{"compound": "Ta2CO", "space_group": "P4/mmm", "method": "MACE-MPA-0 (machine-learned potential)", "B0 [GPa]": 408}
{"compound": "As1 Bi1 Se1 Zn1", "space_group": "R3m", "method": "DFT-r2SCAN", "formation enthalpy [eV per atom]": -0.33}